Task: estimate the r2SCAN+rVV10 with HSE06 band edges result for the orthorhombic Ti9Se2 (010)/trigonal TiS2 (0001) contact (remark: this method failed a lab check: a barrier's change between two metals on one substrate).
Answer: electron injection barrier 0.215 eV and hole injection barrier 0.399 eV

Q: What does r2SCAN+rVV10 give for fcc Au (111)/1:2 ordered perovskite Ba3MgNb2O9 (0001)?
A: The shortest nearest-neighbour distance across the interface is 2.70 Å and the interface dipole Δ is 1.93 eV.